First-principles data

According to DFT (r2SCAN), an ordered alloy with Y substituting for 1 of 16 Mo atoms in Mo (space group Im-3m, No. 229) (Mo₁₅Y (Pm-3m), neutral cell, [100] uniaxial tension with lateral and shear stresses relaxed) has a transverse strain along [010] at 15% tensile strain of -4.1 % and a transverse strain along [010] at 17.5% tensile strain of -4.9 %.
At the DFT (PBEsol) level, the band of the S-H stretch of weakly hydrogen-bonded SH2 bonded to Zn (the 2nd highest in wavenumber of 4 such; one mode per cell) on ZnS(110) (B3 structure) with a partially dissociated H₂S layer (1:1 with surface Zn, one-third present as SH + H) (cell covering 1.2 square nanometres) shows a harmonic vibrational wavenumber ν̃ of 2273 cm^-1.